Calculated properties

formula; symmetry; theory; electron effective mass [m₀]
LaYIn2O6; Pmn21, #31; r2SCAN+D3(BJ)-ATM; 0.42
YInO2S; P4mm, #99; r²SCAN; 0.27